Simulation summary

With DD-PBE0 on HSE06 geometries, we obtain for Tc_Ge in rutile GeO₂ (P4₂/mnm, tetragonal) (charge +1, spin 1, about C2h symmetry, nucleus: Ge with 6 O at 1.87 to 1.95 Å, 3.48 Å from the atom with the most spin, mean of 2 alike) (remark: the ground state is unsure; the isotropic part lacks core polarization) an a_iso(⁷³Ge) of -2.45 MHz and an anisotropic ⁷³Ge hyperfine coupling constant b (A∥ = a + 2b) of -0.20 MHz.

With PBEsol on HSE06 geometries, we obtain for Vac_Ge–As_Ge in Ge-I (at the measured lattice, charge -2, spin 1/2, about Cs symmetry, nucleus: Ge with 4 Ge at 2.45 to 2.46 Å, 4.28 Å from the atom with the most spin, mean of 2 alike) (remark: probably depends on the cell's size; sensitive to the k-mesh; the isotropic part lacks core polarization) an a_iso(⁷³Ge) of -3.96 MHz and an anisotropic ⁷³Ge hyperfine coupling constant b (A∥ = a + 2b) of -1.11 MHz.

With r²SCAN on HSE06 geometries, we obtain for Re_Si in zinc-blende Si₀.₅Ge₀.₅ (an ordered alloy, charge 0, spin 1/2, about D2d symmetry, nucleus: Ge with 3 Si at 2.41 Å and 1 Re at 2.42 Å, 2.42 Å from the atom with the most spin, mean of 4 alike) (remark: the isotropic part lacks core polarization) an a_iso(⁷³Ge) of 12.8 MHz and an anisotropic ⁷³Ge hyperfine coupling constant b (A∥ = a + 2b) of 0.73 MHz.